1. titanite-type CaGe2O5 (space group C2/c), at 16 GPa: LDA mean electron mass 0.37 electron masses